First-principles data

We ran r²SCAN+rVV10//rev-vdW-DF2 on an adlayer of CH3O on N/Ti-terminated TiN(100) (1.07 nm² cell) (remark: not checked against measurements; the surface itself rearranges; a forced packing, past saturation) and found that its E$_f$/adsorbate (mean) at 12.1 per nm², gas references CH$_4$, H$_2$O and H$_2$ is 0.66 eV.

We ran r²SCAN+rVV10 on rescaled rev-vdW-DF2 geometries on atomic H on the stepped Ir(211) surface (most favorable site, 1.4 H atoms nm⁻²) (remark: the same calculation in rev-vdW-DF2 missed its lab check on pure metals) and found that its adsorption energy of H relative to ½ H$_2$(g) (negative = exothermic) is -0.89 eV.

When one impact of a neutral 25 eV Ar atom on fluorinated monoclinic HfO2(-111), with 18.3 F per nm² (incident along the normal, aimed at a point 0.1 Å from the highest Hf atom, on a line that passes 0.54 Å from F 1.8 Å above the top and 0.10 Å from Hf at the top, slab at 0 K, at the moment of the greatest force on the projectile) is calculated with r²SCAN+rVV10 on r²SCAN geometries (remark: not checked against measurements; one trajectory, not a mean), the E$_{pot}$ relative to the resting slab plus the isolated projectile is 8.95 eV.

We ran rev-vdW-DF2 with HSE06 band edges on As on Si's site in beta-MoSi2 (P6222) (with the pure elements as reservoirs) (remark: an unsure finite-size correction; not checked against measurements) and found that its ΔH$_f$ (E$_F$ = E$_{VBM}$ + E$_g$/2) is 1.60 eV and its thermodynamically stable charge state at E$_F$ = E$_{VBM}$ + E$_g$/2 is 1 e.

When single Pt atom on suspended single-layer 1H-MoS$_2$ with one V_S in the top face is calculated with HSE06+rVV10 on r²SCAN+rVV10 geometries (remark: not checked against measurements; assumes that the spin changes freely), the ΔE‡ for downward passage through the sheet, relative to the landing site on the upper face is 5.45 eV and the through-layer migration barrier for an atom landing on the lower face, relative to its landing site is 2.64 eV.

We ran r²SCAN+rVV10 on an MFM capacitor of tetragonal (P4mm) BaTiO$_3$ (001) with its Ni-terminated NiAl(001) top and bottom electrodes shorted (16 cation planes thick, ending in TiO2 below and BaO above, CsCl-type NiAl strained to fit the film, abrupt single-domain model, polarized toward the top interface, reached by spontaneous reversal from the opposite polarity, planes counted from the interface that the polarization points away from) (remark: not checked against measurements) and found that its layer-resolved out-of-plane cation–anion polar shift (cation layer 7) is 0.14 Å, its layer-resolved out-of-plane cation–anion polar shift (cation layer 8) is 0.12 Å, its layer-resolved out-of-plane cation–anion polar shift (cation layer 9) is 0.14 Å, its layer-resolved out-of-plane cation–anion polar shift (cation layer 10) is 0.12 Å, its layer-resolved out-of-plane cation–anion polar shift (cation layer 11) is 0.14 Å and its layer-resolved out-of-plane cation–anion polar shift (cation layer 12) is 0.12 Å.

When an Al atom (bonded to 3 Cl, and to O of the surface) of intact adsorbed AlCl3 on SiO$_2$(101) (α-cristobalite, single SiOH: 4.9 nm⁻²) (adsorbed at a surface density of 0.61 × 10¹⁴ per cm²) is calculated with PBEsol ΔSCF on r²SCAN+rVV10 geometries (remark: its lab check passed, but had no case like this; its calibration, in a metal, may not carry over), the Al 2p3/2 binding energy (referenced to the vacuum level of the adsorbate-free surface, calibrated to one measured line) is 80.79 eV.

We ran r²SCAN-D4//ωB97X-D3(BJ) on the gas-phase dissociative ionization e⁻ + SnEtCl3 → SnCl3 + C2H5⁺ + 2 e⁻ (remark: not checked against measurements) and found that its thermodynamic threshold energy at 0 K is 10.74 eV.

We ran r²SCAN-D4//ωB97X-D3(BJ) on the pre-reactive complex for the oxidative addition reaction Ni(PF$_3$)$_3$ + NH$_3$ → NiH(NH$_2$)(PF$_3$)$_3$ in the gas phase (singlet state) (remark: not checked against measurements) and found that its enthalpy minus the summed enthalpies of the isolated reactants, all at 298 K is -113.2 kJ/mol.

We ran RPBE//PBE0-D3(BJ) on the gas-phase reaction HfF4 → HfF3 + F (remark: not checked against measurements) and found that its molar reaction enthalpy at 298 K is 642.9 kJ/mol.

We ran harmonic transition-state theory on rev-vdW-DF2 on CHC* → C2* + H* on the Mo/N-terminated β-Mo$_2$N(001) surface (remark: this method missed its lab check on barriers) and found that its log10 k$_{fwd}$ (s⁻¹) at 200 °C is 2.6, its log10 k$_{fwd}$ (s⁻¹) at 300 °C is 4.4, its log10 k$_{fwd}$ (s⁻¹) at 400 °C is 5.7 and its log10 of the site-normalized backward rate constant in s⁻¹ at unit coverages, 300 °C is 4.6.

We ran LAK on a stack of amorphous Ta2O5 between TiN(001) electrodes (interface 2) (remark: one small model of the interface; the same calculation in HSE06 failed its lab check) and found that its E$_{CBM}$(oxide) − E$_F$ is 0.65 eV.

We ran r²SCAN on a Zn atom (bonded to 4 O; 3.37 Å from the defect) at an O vacancy (charge 0; the missing O was bonded to 1 In, 1 Ga and 1 Zn; nearest metals Ga at 1.5 Å, In at 1.9 Å, Zn at 3.0 Å, Zn at 3.4 Å and Zn at 3.7 Å) in low-density amorphous InGaZnO$_4$ (5.24 g/cm³) (remark: not checked against measurements; a learned potential made the glass; with the core hole its sign may differ) and found that its initial-state Zn 1s core-level binding energy shift relative to the Zn average in the defect-free film is 0.04 eV and its initial-state contribution to the Zn 1s binding energy shift, referenced to the same atom with no defect present is 0.13 eV.

When an O atom (bonded to 1 In, 1 Ga and 1 Zn; 3.74 Å from the defect) at interstitial H (charge -1; as a hydroxyl; nearest metals Ga at 2.4 Å, In at 2.4 Å, Zn at 2.5 Å, Zn at 2.7 Å and In at 3.1 Å) in a-In–Ga–Zn–O with cation ratio In:Ga:Zn = 2:2:1 is calculated with HSE06 on r²SCAN geometries (remark: such values missed their lab check; a learned potential made the glass; metals trap two of the electrons, and in HSE06 such forms are almost never as stable as charge +1; includes a lasting rearrangement of the glass), the ¹⁷O NMR quadrupolar coupling parameter C_Q is 6.12 MHz.

We ran RPBE on atomic chlorine adsorbed on the clean (110) facet of Ta (adsorbate surface density 0.81 × 10¹⁸ m⁻²) and found that its closest bonding distance of adsorbate Cl to surface Ta is 2.59 Å.

We ran PBE0-D3(BJ) on gaseous WMe5 and found that its closest W-C separation between the central atom and its ligands is 2.078 Å, its longest W-C bond length, centre to ligand is 2.120 Å, its intrinsic atomic orbital charge on the central W is 1.35 e and its net atomic charge of the central tungsten atom by Bader partitioning is 1.95 e.

We ran LAK on r²SCAN geometries on an O atom (bonded to 1 In and 2 Ga; 2.23 Å from the defect) at an O vacancy (charge +2; the missing O was bonded to 3 In and 1 Ga; nearest metals Ga at 2.1 Å, In at 2.5 Å, In at 2.5 Å, In at 2.7 Å and In at 3.3 Å) in amorphous In-Ga-Zn oxide (In:Ga:Zn = 3:1:1) (remark: such values missed their lab check; a learned potential made the glass) and found that its ¹⁷O NMR quadrupolar coupling parameter C_Q is 5.74 MHz.

When an O atom (bonded to 2 In, 1 Ga and 1 Zn; 4.00 Å from the defect) at interstitial H (charge +1; as a hydroxyl; nearest metals In at 2.6 Å, In at 2.7 Å, In at 2.7 Å, Zn at 2.9 Å and Ga at 3.0 Å) in amorphous In-Ga-Zn oxide (In:Ga:Zn = 3:1:2) is calculated with r²SCAN (remark: not checked against measurements; a learned potential made the glass; the structure isn't a minimum in HSE06; without the cell's charged background, about 0.2 eV higher per unit of positive charge; with the core hole its sign may differ), the initial-state O 1s core-level binding energy shift relative to the O average in the defect-free film is -0.19 eV and the initial-state contribution to the O 1s binding energy shift, referenced to the same atom with no defect present is 0.00 eV.

We ran rev-vdW-DF2//r²SCAN+rVV10 on the etch step *ReBr2 + *Br → ReBr3(g) (the Re is an adatom, and takes Br from the terrace) on Re(0001) with 3.8 Br/nm² on the terrace (simulation cell with a 1.05 nm² cross-section parallel to the surface) (remark: not checked against measurements) and found that its reaction energy to the adsorbed product in its most stable configuration found is 0.63 eV.

We ran HSE06 on Nb_S in free-standing monolayer 2H-WS$_2$ (remark: a lower bound, as the guest's own compounds aren't counted; not checked against measurements) and found that its formation energy of the neutral defect under W-rich conditions, with μ_Nb referenced to bcc Nb is 3.05 eV and its formation energy of the neutral defect under S-rich conditions, with μ_Nb referenced to bcc Nb is 4.42 eV.

We ran r²SCAN on wurtzite GaN with 16.7% Ca and 16.7% Hf on the cation sublattice (single-domain (0001) epitaxial film, +2% biaxial strain, alloy modeled by one Ga$_{32}$Ca$_8$Hf$_8$N$_{48}$ SQS) (remark: not checked against measurements) and found that its 33 component of the piezoelectric stress tensor e is 1.77 C/m², its 31 component of the piezoelectric stress tensor e is -0.33 C/m², its 15 component of the piezoelectric stress tensor e is -0.14 C/m² and its clamped-film piezoelectric coefficient e$_{31}$,f is -1.26 C/m².

When the (010) face of orthorhombic NiSi (Pnma, b shortest), initially bare, with bromine adsorbed at an areal density of 10.6 atoms nm⁻² (simulation cell with a 1.13 nm² cross-section parallel to the surface) is calculated with RPBE//r²SCAN+rVV10 (remark: a rebuilt layer, which a real surface needn't reach; the starting surface has a lower form), the work function (WF) is 4.84 eV and the ΔWF vs. unmodified surface is 0.30 eV.

We ran ωB97X-D3(BJ) on gaseous Ge(OH)⁺ (singlet, cation of: hydroxogermanium) and found that its internuclear separation R(Ge–O) is 1.664 Å.

When the reaction SiHCl* → SiH* + Cl* (decomposition of an adsorbed fragment; the group's Cl moves to a surface Ge atom that is three or more bonds from its site) bridging neighbouring atoms of two dimers in one row (Ge and Ge) on Ge monolayer on Si(001)-(2×1), bare except at the reaction site (cell cross-section 2.36 nm² parallel to the surface) is calculated with r²SCAN+rVV10, the ZPE correction to E$_a$ (initial state of the path as reference) is -0.04 eV.

We ran r²SCAN+rVV10 on one Na atom on free-standing pristine monolayer h-BN, at 4% biaxial tension (adatom binding site, substrate supercell of 72 atoms) and found that its top filled electronic level, measured from the vacuum level on the side where the atom sits is -3.09 eV and its lowest unoccupied eigenvalue aligned to the electrostatic vacuum potential on the atom's side is -1.90 eV.

When a Zr dopant on an Al site in alpha-alumina (R$\bar{3}$c, #167) (charge state +1) is calculated with r²SCAN, the on-site IFC of Zr (softest axis) is 24.3 eV/Å², the on-site force constant of Zr along the intermediate principal axis is 35.7 eV/Å² and the on-site force constant of Zr along the stiffest direction is 35.7 eV/Å².

When the reaction Ga* + 3 F* + Hacnac(g) → Ga vacancy + GaF2(acnac)(g) + HF(g) (acnac = 4-iminopent-2-en-2-olate) at a top Ga atom (originally bonded to 3 F and 2 O) on fluorinated β-Ga2O3(010), with 11.6 F per nm² (1.37 nm² cell) is calculated with rev-vdW-DF2//r²SCAN+rVV10 (remark: r2SCAN+rVV10 missed its lab check on which materials etch; the surface is metastable, as it has a lower form), the ΔE$_{rxn}$ per atom removed (overall reaction) is 2.99 eV.

We ran ωB97M-V//ωB97X-D3(BJ) on the gas-phase dissociation IrHF⁺ → IrH + F⁺ (remark: not checked against measurements) and found that its dissociation energy D_0 is 12.03 eV.

When the reaction Ir(MeCp)(cod)(g) → Ir(s) + 37/4 C(s) + 19/4 CH4(g) (cod: 1,5-cyclooctadiene) is calculated with optB88-vdW//rev-vdW-DF2 (remark: this method missed its lab check, putting depositions too far uphill), the ZPE-uncorrected reaction energy (electronic energies only) is -5.87 eV, the Gibbs reaction energy at 200 °C, all gases at 1 bar each is -8.53 eV, the Gibbs reaction energy at 300 °C, all gases at 1 bar each is -9.03 eV and the Gibbs reaction energy at 400 °C, all gases at 1 bar each is -9.50 eV.

When the gas-phase dissociative electron attachment e⁻ + BiMe2 → BiMe⁻ + CH3 is calculated with B2GP-PLYP-D3(BJ)//ωB97X-D3(BJ) (remark: not checked against measurements), the thermodynamic threshold energy at 0 K is 0.73 eV.

We ran CCSD(T)//ωB97X-D3(BJ) on the AsCl + O⁺ + 2e⁻ channel in the electron ionization of gas-phase AsOCl (remark: not checked against measurements) and found that its thermodynamic threshold energy at 0 K is 18.74 eV.

We ran r²SCAN + spin-orbit coupling + Boltzmann transport with a constant mean free path on Pt5SiSb (P4/mmm) (r2SCAN structure) (remark: not checked against measurements) and found that its transverse Lorentz-force magnetoresistance Δρ/ρ (mean over three axes, B × MFP = 100 T nm) is 1.0 %, its transverse Lorentz-force magnetoresistance Δρ/ρ (mean over three axes, B × MFP = 1000 T nm) is 32 %, its longitudinal orbital magnetoresistance Δρ/ρ at Bℓ = 100 T nm, averaged over three axes is 0.44 % and its longitudinal orbital magnetoresistance Δρ/ρ at Bℓ = 1000 T nm, averaged over three axes is 13 %.